Calculated properties

| formula | system | theory | remark | Arrhenius activation energy of desorption of the gaseous product (250 °C) [eV] | log10 of the rate constant of desorption of the gaseous product in s⁻¹ (250 °C) |
|---|---|---|---|---|---|
| methylated amorphous SiO2 (a model of SiOCH), with 2.8 Si-CH3 and 1.4 OH per nm² | reaction O-H* + Mo(MeCp)(CO)2(NO) → O-Mo(CO)2(NO)* + MeCpH (Mo(MeCp)(CO)2(NO) = dicarbonyl(methylcyclopentadienyl)(nitrosyl)molybdenum), 1.45 nm² cell, gas at 10 Pa | transition-state theory on optB88-vdW//r2SCAN+rVV10 | not checked against measurements; one patch of a glass that a learned potential made; the slab may have a lower form | 1.06 | 8.3 |
| OH- and NH-terminated β-Si$_3$N$_4$(0001) (6.0 OH/nm², 6.0 NH/nm²) | reaction Mo(cht)(CO)3 → Mo(cht)(CO)2* + CO (Mo(cht)(CO)3 = tricarbonyl(cycloheptatriene)molybdenum), 1.50 nm² cell, gas at 10 Pa | transition-state theory on rev-vdW-DF2//r2SCAN+rVV10 | not checked against measurements; the slab has a lower form | 0.06 | 13.0 |
| amorphous HfO$_2$ surface with an OH density of 6.7 nm⁻² | reaction O-H* + Hf(MeCp)2Me2 → O-Hf(MeCp)2Me* + CH4 (Hf(MeCp)2Me2 = dimethylbis(methylcyclopentadienyl)hafnium) at a full inhibitor layer of (dimethylamino)trimethylsilane (bound by SiMe3(NMe2) + H* → SiC3H9* + C2H7N; 2.5 per nm²), 1.19 nm² cell, gas at 10 Pa | transition-state theory on rev-vdW-DF2//r2SCAN+rVV10 | not checked against measurements; a surface atom is drawn up, over an unknown barrier; one patch of a glass that a learned potential made; with estimated vibrations | 0.13 | 11.7 |